First-principles data

CsKCl₂F₂ (I4mm)
functional: r2SCAN
ΔE(VB1–VB2): 0.00 eV

PbAlO(AsO4) (C2/c)
functional: r2SCAN
ΔE(VB1–VB2): 0.50 eV

RbLu(SeO₄)₂ (P3̄)
functional: r2SCAN
ΔE(VB1–VB2): 0.00 eV

InGeO₃ (P3̄1m)
functional: r2SCAN
ΔE(VB1–VB2): 1.00 eV

NaNbAs2O7 (P1)
functional: r2SCAN
ΔE(VB1–VB2): 0.52 eV

C₂₂H₁₀Cl₄N₂ (P1̄)
functional: r2SCAN+rVV10
ΔE(VB1–VB2): 1.03 eV

RbNa₂VS₄ (I4̄2m)
functional: r2SCAN+rVV10
ΔE(VB1–VB2): 0.00 eV

C17H15BrO2 (P21)
functional: r2SCAN+rVV10
ΔE(VB1–VB2): 0.00 eV

Sr₁₂Bi₄PN₃ (Im3̄m)
functional: r2SCAN+rVV10
ΔE(VB1–VB2): 0.00 eV

Na₄BaSi₂Se₆ (C2)
functional: r2SCAN+rVV10
ΔE(VB1–VB2): 0.22 eV

C₁₂H₁₀Br₂N₂Zn (P1̄)
functional: r2SCAN+rVV10
ΔE(VB1–VB2): 0.17 eV

YNbRh₂Sb₂ (Pmn2₁)
functional: r2SCAN
ΔE(VB1–VB2): 0.10 eV

AgPSe₄ (P1̄)
functional: r2SCAN+rVV10
ΔE(VB1–VB2): 0.23 eV

cesium hydrogen sulfide (I4/m)
functional: r2SCAN+rVV10
ΔE(VB1–VB2): 0.03 eV

C₆H₁₀Cl₂N₂ (P1̄)
functional: r2SCAN+rVV10
ΔE(VB1–VB2): 0.00 eV

C₁₄H₁₂ClNO₃S (P1̄)
functional: r2SCAN+rVV10
ΔE(VB1–VB2): 0.01 eV